DFT results

Within PBEsol on r²SCAN+rVV10 geometries, a perovskite cell of 8 CaTiO3 units with co-substitution of 3 Ca by Nd and 3 Ti by Al (one SQS supercell relaxed to zero stress, P1 symmetry, pseudocubic a ≤ b ≤ c) (remark: not checked against measurements) is found to have a mean Born dynamical charge of oxygen in the a direction of -2.75 e, a mean oxygen dynamical effective charge along the b axis of -2.79 e and a Born effective charge along c averaged over all O ions of -2.71 e.
a periodic anatase TiO2/GeO2 (001) heterostructure (C2/c phase, stress-free 2/1 cation-layer sequence, a ≤ b along the ideal anatase cell axes) was studied in PBEsol on r²SCAN+rVV10 geometries (remark: not checked against measurements), where its mean Born dynamical charge of oxygen in the a direction equals -2.77 e, its mean oxygen dynamical effective charge along the b axis equals -2.77 e and its Born effective charge along c averaged over all O ions equals -2.49 e.